Computed values

When calcium hexafluorotitanate (Fm-3m, no. 225) is calculated with DFT-r2SCAN, the net magnetic moment μ is 0.00 Bohr magnetons per atom.
When Sc2TiO5 (Pnma, no. 62) is calculated with DFT-r2SCAN, the net magnetic moment μ is 0.00 Bohr magnetons per atom.
We ran r2SCAN+rVV10 on celestine (strontium sulfate) and found that its net magnetic moment μ is 0.00 Bohr magnetons per atom.
We ran DFT-r2SCAN on Ba2Ga3Sn (Fmmm, no. 69) and found that its net magnetic moment μ is 0.00 Bohr magnetons per atom.
When MnNbCl6 (R-3, no. 148) is calculated with r2SCAN+U, the net magnetic moment μ is 0.00 Bohr magnetons per atom.
When Cu3FeS4 (I-42m, no. 121) is calculated with DFT-r2SCAN, the net magnetic moment μ is 0.38 Bohr magnetons per atom.
When γ-gallium is calculated with DFT-r2SCAN, the net magnetic moment μ is 0.00 Bohr magnetons per atom.
When CaNb3O6 (Immm, no. 71) is calculated with DFT-r2SCAN, the net magnetic moment μ is 0.00 Bohr magnetons per atom.